First-principles data

Crystal  Space group  Case  Method  Remark  Highest spin magnetic moment among all atomic sites [Bohr magnetons]
WRh2Co  Ama2, orthorhombic  (010) surface, 9.2 Å film  PBEsol  doubtful  0.552
Gd2Te3  Pnma  (001) surface, 11.6 Å film  HISS  -  7.082
BaNi4O8  R-3m, rhombohedral  -  HSE06  -  1.714
Mn2NiO8  P-3  -  LDA  -  1.251
Ce2SeF4  R-3m  -  r²SCAN-L  -  0.951
MnRuFeAl  R3m, rhombohedral  -  BLYP  -  2.233
FeSb2O6  P4_2/mnm, tetragonal  (100) surface, 4.7 Å film  PBEsol  doubtful: the result may have an error that comes from the set-up or the analysis  3.438
TaIrCo4  F-43m, cubic  neutral vacant Ta site, 24-atom cell  HSE06  -  2.166
HfZrO4  I4_1md, tetragonal  Sc-on-Hf substitution, 1 in 4  r2SCAN  doubtful: the cells may differ in a second way, such as a distortion that only some of them made, so their differences needn't come from the stated change  0.522
K4RuN6O12  R-3, rhombohedral  neutral vacant K site (site 2 of 2), 46-atom cell  r2SCAN  doubtful: the run may have ended in a false, metastable or unconverged electronic or spin state  0.431
FeCuO3  R-3, rhombohedral  -  r²SCAN-L  not the ground state  1.782
ErMnO3  Pnma  (001) surface, 5.2 Å film  PBEsol  -  2.883
Y3RuO7  C222_1, orthorhombic  -  BEEF-vdW  not the ground state  2.011
kutnohorite CaMnC2O6  -  -  PBEsol  -  4.481
Heusler VCo2Ga  -  -  LDA  doubtful: the smearing may have much effect on the result  0.788
TiTaO4  P2/c  (010) surface, 16.9 Å film  HSE06  -  0.763
zircon-type HoPO4  -  (110) surface, 4.9 Å film  HISS  -  3.946
AgNiO2  -  (100) thin film, about 10 Å thick (on the ordered crystal's own axes)  r2SCAN  -  0.824
TlMnSbI6  P312  (11-20) surface, 7.5 Å film  HISS  -  4.657
FeBi2  I4/mcm, tetragonal  (101) surface, 4.4 Å film  HSE12  doubtful: the result may have an error that comes from the set-up or the analysis  3.139
CsNiC2N2Cl  I4/mmm, tetragonal  -  r2SCAN  -  1.621
Ba2CrO3F  P4/nmm, tetragonal  -  r2SCAN  -  2.455
MnZnF4  P2_1/c, monoclinic  (010) surface, 9.6 Å film  LDA+U  not the ground state  4.676
TiFeNiAl  F-43m, cubic  neutral vacant Ni site, 32-atom cell  PBEsol  doubtful: the cell, or its vacuum, may be too small for this result  0.747